r²SCAN+U gives BaSr7Co2Fe6O24 [No. 38] a calculated band gap of 0.0 eV.
r²SCAN + SOC gives intermetallic HfCo2Ir [No. 123] a magnetic anisotropy constant of 4.07 MJ/m³ and a magnetic anisotropy energy of 0.71 meV per magnetic atom.
DFT (r2SCAN) gives intermetallic Hf2Mn [No. 164] a volume of 19 Å³ per atom.
r²SCAN+rVV10 predicts that Ba2MgTe3 (barium magnesium telluride) [No. 62] has a nearest neighbours (Mg–Te) of 2.76 Å and a nearest neighbours (Ba–Te) of 3.44 Å.
r²SCAN+rVV10 gives Ba2Sc2Sb2As [No. 139] a mean Bader charge (Ba) of 1.22 e, a mean Bader charge (Sc) of 1.56 e, a mean Bader charge (Sb) of -1.84 e and a mean Bader charge (As) of -1.89 e.
r²SCAN+U+rVV10 predicts that CdMnBr4 [R-3m] has a calculated band gap of 3.3 eV.
DFT (r2SCAN) gives Zr3TaZn8 [R3m] a states at Fermi level with spin-orbit coupling of 0.40 per eV per atom and a cohesive energy with spin-orbit coupling of 3.30 eV/atom.
r²SCAN+rVV10 gives RbNp2Cl8 (rubidium neptunium chloride) [No. 2] a calculated band gap with spin-orbit coupling of 0.00 eV.
DFT (r2SCAN) predicts that intermetallic HfPdPt6 [No. 123] has a plasma frequency of 5.22 eV, a rms Fermi velocity of 4.35 ×10⁵ m/s, a resistivity times mean free path of 8.83 ×10⁻¹⁶ Ω m², a lowest plasma frequency of 4.97 eV, a highest plasma frequency of 5.34 eV and a resistivity times mean free path along best axis of 8.65 ×10⁻¹⁶ Ω m².
r²SCAN+rVV10 predicts that Cs6PbCl8 (cesium lead chloride) [No. 148] has a mean Bader charge (Cs) of 0.86 e, a mean Bader charge (Pb) of 1.30 e and a mean Bader charge (Cl) of -0.80 e.
DFT (r2SCAN) predicts that Co8FeS8 (cobalt iron sulfide) [No. 225] has a nearest neighbours (Co–S) of 2.09 Å and a nearest neighbours (Fe–S) of 2.28 Å.
r²SCAN shifted to the HSE06 gap predicts that Hf3Pd4Bi2Sb2 (hafnium palladium bismuth antimonide) [No. 121] has a refractive index at long wavelengths of 4.24, an electronic permittivity of 18.0, a refractive index at 589 nm of 5.18, a birefringence at long wavelengths of 0.025, a birefringence at 589 nm of 0.138 and an onset of direct absorption at 1 per μm of 1.27 eV.
r²SCAN+rVV10 predicts that C16H14N2O3S [P-1] has a field gradient Vzz (S) of 7.86 ×10²¹ V/m², a field gradient's asymmetry (S) of 0.14, a quadrupole coupling size (S) of 13.2 MHz and a highest NQR line (S) of 6.62 MHz.
r²SCAN + SOC gives BaLaInO4 [P21/c] a r2SCAN gap with the coupling of 3.41 eV.
r²SCAN+U predicts that Sr2La2MgMnO8 [P4/mmm] has a nearest neighbours (Mg–O) of 1.91 Å, a nearest neighbours (Mn–O) of 1.91 Å, a nearest neighbours (Sr–O) of 2.38 Å and a nearest neighbours (La–O) of 2.58 Å.
r²SCAN+rVV10 shifted to the HSE06 gap predicts that C8H6BrN [P-1] has a refractive index at 589 nm (at 22° from a) of 1.55, a refractive index at 589 nm (at 25° from b) of 1.90 and a refractive index at 589 nm (at 39° from c) of 2.13.